Rb4Y3PuSe8 (space group R-3m) | HSE06 | calculated E_gap: 2.26 eV
Au1 Ca3 Pd1 (space group P2₁/c) | r2SCAN | calculated E_gap: 0.00 eV
Au7 Ge2 K4 (space group R-3m) | r2SCAN | calculated E_gap: 0.00 eV
Bi2 Sr1 Zn2 (space group P-3m1) | r2SCAN+rVV10 | calculated E_gap: 0.00 eV
Cs1 F9 Hg3 (space group P6/mmm) | HSE06 | calculated E_gap: 0.00 eV
Cu2 Gd1 O4 Y1 (space group P-3m1) | HSE06 | calculated E_gap: 3.94 eV
InGeNbO6 (space group P42nm) | HSE06 | calculated E_gap: 3.72 eV
(VO)3(AsO4)2·2H2O (space group P-1) | HSE06 | calculated E_gap: 2.79 eV
K₂Fe₂O(C₂O₄)₂Cl₂·4H₂O (space group Fdd2) | HSE06 | calculated E_gap: 3.81 eV
Ba1 Bi1 Li1 S3 (space group Pnma) | HSE06 | calculated E_gap: 2.13 eV
Co2N (space group Cmmm) | HSE06 | calculated E_gap: 0.00 eV
AgNiTe (space group P4/nmm) | HSE06 | calculated E_gap: 0.00 eV
Ag1 Cl6 Rb1 Zn2 (space group C2/c) | HSE06 | calculated E_gap: 4.55 eV
Mo4 Ta5 (space group I4/mmm) | r2SCAN | calculated E_gap: 0.00 eV
Cl1 Gd1 O4 S1 (space group P2₁/c) | HSE06 | calculated E_gap: 6.04 eV
Pu1 Te4 Tl5 (space group C2/m) | r2SCAN+rVV10 | calculated E_gap: 0.51 eV